Calculated properties

Hg1 Mg1 Te2 (R3m, no. 160) by derived from AMSET without the carriers' screening of phonons (r2SCAN's bands fitted to HSE06's, with spin-orbit coupling), and from the phonons' Boltzmann equation (r2SCAN) → peak figure of merit with holes at 600 K for the lattice scaled from 300 K 0.398
MgZn3Se4 (I-42m) by derived from AMSET without the carriers' screening of phonons (r2SCAN's bands fitted to HSE06's, with spin-orbit coupling), and from the phonons' Boltzmann equation (r2SCAN+rVV10) → peak figure of merit with holes at 600 K for the lattice scaled from 300 K 0.092
Cu2InGaS4 (I-4) by derived from AMSET without the carriers' screening of phonons (r2SCAN's bands fitted to HSE06's, with spin-orbit coupling), and from the phonons' Boltzmann equation (r2SCAN) → peak figure of merit with holes at 600 K for the lattice scaled from 300 K 0.366
Sr4SnN4 (P-1) by derived from AMSET without the carriers' screening of phonons (r2SCAN's bands fitted to HSE06's, with spin-orbit coupling), and from the phonons' Boltzmann equation (r2SCAN+U) → peak figure of merit with holes at 600 K for the lattice scaled from 300 K 0.1084
potassium monophosphide (KP) (P212121, no. 19) by derived from AMSET without the carriers' screening of phonons (r2SCAN's bands fitted to HSE06's, with spin-orbit coupling), and from the phonons' Boltzmann equation (r2SCAN) → peak figure of merit with holes at 600 K for the lattice scaled from 300 K 0.249
Ba1 Pb3 Te4 (R-3m, no. 166), temperature: 600, bands: hse06, carriers: holes, doping: 19 by derived from AMSET without the carriers' screening of phonons (r2SCAN's bands fitted to HSE06's, with spin-orbit coupling), and from the phonons' Boltzmann equation (r2SCAN+rVV10) → peak figure of merit with holes at 600 K for the lattice scaled from 300 K 0.76
chalcopyrite copper aluminum sulfide by derived from AMSET without the carriers' screening of phonons (r2SCAN's bands fitted to HSE06's, with spin-orbit coupling), and from the phonons' Boltzmann equation (r2SCAN) → peak figure of merit with holes at 600 K for the lattice scaled from 300 K 0.249
MgCdSi2P4 (I-4) by derived from AMSET without the carriers' screening of phonons (r2SCAN's bands fitted to HSE06's, with spin-orbit coupling), and from the phonons' Boltzmann equation (r2SCAN) → peak figure of merit with holes at 600 K for the lattice scaled from 300 K 0.229
As1 Cd2 Ge2 P3 (C2, no. 5) by derived from AMSET without the carriers' screening of phonons (r2SCAN's bands fitted to HSE06's, with spin-orbit coupling), and from the phonons' Boltzmann equation (r2SCAN) → peak figure of merit with holes at 600 K for the lattice scaled from 300 K 0.263
CdZnGe2P4 (I-4) by derived from AMSET without the carriers' screening of phonons (r2SCAN's bands fitted to HSE06's, with spin-orbit coupling), and from the phonons' Boltzmann equation (r2SCAN) → peak figure of merit with holes at 600 K for the lattice scaled from 300 K 0.277
Ge1 Sc2 Te4 (C2/m, no. 12) by derived from AMSET without the carriers' screening of phonons (r2SCAN's bands fitted to HSE06's, with spin-orbit coupling), and from the phonons' Boltzmann equation (r2SCAN+rVV10) → peak figure of merit with holes at 600 K for the lattice scaled from 300 K 0.599
Ca1 O3 Sn2 (Pnma, no. 62) by derived from AMSET without the carriers' screening of phonons (r2SCAN's bands fitted to HSE06's, with spin-orbit coupling), and from the phonons' Boltzmann equation (r2SCAN) → peak figure of merit with holes at 600 K for the lattice scaled from 300 K 0.094
CuGaSnSe4 (I-4) by derived from AMSET without the carriers' screening of phonons (r2SCAN's bands fitted to HSE06's, with spin-orbit coupling), and from the phonons' Boltzmann equation (r2SCAN) → peak figure of merit with holes at 600 K for the lattice scaled from 300 K 0.365
Ag1 Hf1 Rb1 Te3 (P21/m, no. 11) by derived from AMSET without the carriers' screening of phonons (r2SCAN's bands fitted to HSE06's, with spin-orbit coupling), and from the phonons' Boltzmann equation (r2SCAN+rVV10) → peak figure of merit with holes at 600 K for the lattice scaled from 300 K 0.47
Cd1 Mg1 Se1 Te1 (R3m, no. 160) by derived from AMSET without the carriers' screening of phonons (r2SCAN's bands fitted to HSE06's, with spin-orbit coupling), and from the phonons' Boltzmann equation (r2SCAN+rVV10) → peak figure of merit with holes at 600 K for the lattice scaled from 300 K 0.121
Cu1 K2 Nb1 S4 (Fddd, no. 70) by derived from AMSET without the carriers' screening of phonons (r2SCAN's bands fitted to HSE06's, with spin-orbit coupling), and from the phonons' Boltzmann equation (r2SCAN+rVV10) → peak figure of merit with holes at 600 K for the lattice scaled from 300 K 0.433
Cs1 Se2 Te4 (P1, no. 1) by derived from AMSET without the carriers' screening of phonons (r2SCAN's bands fitted to HSE06's, with spin-orbit coupling), and from the phonons' Boltzmann equation (r2SCAN+rVV10) → peak figure of merit with holes at 600 K for the lattice scaled from 300 K 0.375
B1 Na3 P2 (P21/c, no. 14) by derived from AMSET without the carriers' screening of phonons (r2SCAN's bands fitted to HSE06's, with spin-orbit coupling), and from the phonons' Boltzmann equation (r2SCAN) → peak figure of merit with holes at 600 K for the lattice scaled from 300 K 0.158
Ge1 S6 Si2 (C2/c, no. 15) by derived from AMSET without the carriers' screening of phonons (r2SCAN's bands fitted to HSE06's, with spin-orbit coupling), and from the phonons' Boltzmann equation (r2SCAN+rVV10) → peak figure of merit with holes at 600 K for the lattice scaled from 300 K 0.104
Bi2 S1 Se2 (R-3m, no. 166) by derived from AMSET without the carriers' screening of phonons (r2SCAN's bands fitted to HSE06's, with spin-orbit coupling), and from the phonons' Boltzmann equation (r2SCAN+D4) → peak figure of merit with holes at 600 K for the lattice scaled from 300 K 0.29
chalcopyrite magnesium silicon diphosphide (I-42d, no. 122) by derived from AMSET without the carriers' screening of phonons (r2SCAN's bands fitted to HSE06's, with spin-orbit coupling), and from the phonons' Boltzmann equation (r2SCAN) → peak figure of merit with holes at 600 K for the lattice scaled from 300 K 0.084
Cu2 Ga1 In1 Te4 (I-4, no. 82) by derived from AMSET without the carriers' screening of phonons (r2SCAN's bands fitted to HSE06's, with spin-orbit coupling), and from the phonons' Boltzmann equation (r2SCAN+rVV10) → peak figure of merit with holes at 600 K for the lattice scaled from 300 K 0.344
MgZn3Te4 (I-42m) by derived from AMSET without the carriers' screening of phonons (r2SCAN's bands fitted to HSE06's, with spin-orbit coupling), and from the phonons' Boltzmann equation (r2SCAN+rVV10) → peak figure of merit with holes at 600 K for the lattice scaled from 300 K 0.127
Nb2 Pd3 Se8 (Pbam, no. 55) by derived from AMSET without the carriers' screening of phonons (r2SCAN's bands fitted to HSE06's, with spin-orbit coupling), and from the phonons' Boltzmann equation (r2SCAN+rVV10) → peak figure of merit with holes at 600 K for the lattice scaled from 300 K 0.234
chalcopyrite CuAlSe2 (I-42d) by derived from AMSET without the carriers' screening of phonons (r2SCAN's bands fitted to HSE06's, with spin-orbit coupling), and from the phonons' Boltzmann equation (r2SCAN) → peak figure of merit with holes at 600 K for the lattice scaled from 300 K 0.306
AgCuZnSiTe4 (I-4) by derived from AMSET without the carriers' screening of phonons (r2SCAN's bands fitted to HSE06's, with spin-orbit coupling), and from the phonons' Boltzmann equation (r2SCAN+rVV10) → peak figure of merit with holes at 600 K for the lattice scaled from 300 K 0.66
Cu2 Mg1 S2 Se2 Si1 (C2, no. 5) by derived from AMSET without the carriers' screening of phonons (r2SCAN's bands fitted to HSE06's, with spin-orbit coupling), and from the phonons' Boltzmann equation (r2SCAN) → peak figure of merit with holes at 600 K for the lattice scaled from 300 K 0.386
Be2 Cd1 Se3 (Fdd2, no. 43) by derived from AMSET without the carriers' screening of phonons (r2SCAN's bands fitted to HSE06's, with spin-orbit coupling), and from the phonons' Boltzmann equation (r2SCAN+rVV10) → peak figure of merit with holes at 600 K for the lattice scaled from 300 K 0.111
CuMg2InSe4 (I-42m), temperature: 300 by derived from AMSET without the carriers' screening of phonons (r2SCAN's bands fitted to HSE06's, with spin-orbit coupling), and from the phonons' Boltzmann equation (r2SCAN+rVV10) → peak figure of merit with holes at 600 K for the lattice scaled from 300 K 0.211
stannite Cu2BeSnS4 by derived from AMSET without the carriers' screening of phonons (r2SCAN's bands fitted to HSE06's, with spin-orbit coupling), and from the phonons' Boltzmann equation (r2SCAN) → peak figure of merit with holes at 600 K for the lattice scaled from 300 K 0.298
Ag2 Ga2 S3 Te1 (C2, no. 5) by derived from AMSET without the carriers' screening of phonons (r2SCAN's bands fitted to HSE06's, with spin-orbit coupling), and from the phonons' Boltzmann equation (r2SCAN) → peak figure of merit with holes at 600 K for the lattice scaled from 300 K 0.61
zinc-blende CdS (F-43m) by derived from AMSET without the carriers' screening of phonons (r2SCAN's bands fitted to HSE06's, with spin-orbit coupling), and from the phonons' Boltzmann equation (r2SCAN) → peak figure of merit with holes at 600 K for the lattice scaled from 300 K 0.135